Calculated properties

Compound  Symmetry  Functional  (1/ρ)(dρ/dT) at room temperature [% per K]  77 K resistivity [uOhm cm]  ρ_wire (8 nm, 300 K, best of three axes) [uOhm cm]  Current-weighted carrier mean free path ℓ (300 K) [nm]  Transport relaxation time τtr (Drude model, 300 K) [fs]  Wiedemann–Franz electronic thermal conductivity at room temperature [W/mK]
LaMg2Cu9  No. 194  r²SCAN  0.36  4.1  24  7.8  14  31
LaCoAl4  No. 51  r²SCAN  0.38  8.3  110  16  29  12